Simulation summary

Si substituting for Ni at the Σ5 (310)[001] symmetric tilt grain boundary in fluorite NiSi2, 0.92 nm² per antisite atom by PBEsol (remark: not checked against measurements; the fracture surfaces are metastable; the cut leaves faces that lie above the crystal's plain ones) → Rice-Wang change in reversible work of separation per antisite atom (negative if embrittling), with no redistribution of the antisite atom after cleavage -0.69 eV